Computed values

With RPBE, we obtain for TiSi2O6 (C222) (+1.5% biaxial strain in the (001) plane) (remark: doubtful) an effective mass of electrons of 3.45 m_e.